Calculated properties

Q: What does PET-OMat-S (machine-learned potential) give for monoclinic ordered NiGe$_{0.25}$Si$_{0.75}$ [Pm, monoclinic]?
A: The bulk modulus B$_{0}$ is 156 GPa.

Task: estimate the SevenNet-0 (machine-learned potential) result for trigonal ZrSi$_{2}$C$_{3}$ [P3m1, trigonal].
Answer: bulk modulus B$_{0}$ 193 GPa

Task: estimate the PBEsol result for rhombohedral PbSnS$_{2}$ [R$\bar{3}$m, rhombohedral].
Answer: bulk modulus B$_{0}$ 60 GPa

Task: estimate the SevenNet-l3i5 (machine-learned potential) result for orthorhombic Sr$_{2}$ZrHfO$_{6}$ [Pmm2, orthorhombic].
Answer: bulk modulus B$_{0}$ 144 GPa

Q: What does SevenNet-0 (machine-learned potential) give for monoclinic RuPdNi$_{2}$Ge$_{4}$ [Pm, monoclinic]?
A: The bulk modulus B$_{0}$ is 135 GPa.

Task: estimate the r2SCAN+D3(BJ) result for hexagonal Ca$_{6}$GaN$_{5}$ [P6$_{3}$/mcm, hexagonal].
Answer: bulk modulus B$_{0}$ 81 GPa

Task: estimate the PET-OMat-S+D3(BJ) (machine-learned potential) result for rhombohedral InGa$_{4}$AlN$_{6}$ [R3, rhombohedral].
Answer: bulk modulus B$_{0}$ 169 GPa

Task: estimate the PBE result for Cd2HgS2Se [P3m1].
Answer: bulk modulus B$_{0}$ 49 GPa

Q: What does PBEsol give for SnSiO4 [Cmmm]?
A: The bulk modulus B$_{0}$ is 241 GPa.

Task: estimate the PET-OMat-S (machine-learned potential) result for Ni7Ge2Si2 [P3m1].
Answer: bulk modulus B$_{0}$ 175 GPa

Task: estimate the WC result for InGaSb2 [P3m1].
Answer: bulk modulus B$_{0}$ 46 GPa

Q: What does PBE give for cubic titanium(III) nitride [Fm$\bar{3}$m, cubic] (at the lattice parameters of HfN)?
A: The bulk modulus B$_{0}$ is 106 GPa.
When unstrained TiN (rock salt (B1), Fm-3m) is measured, the bulk modulus is 288 GPa.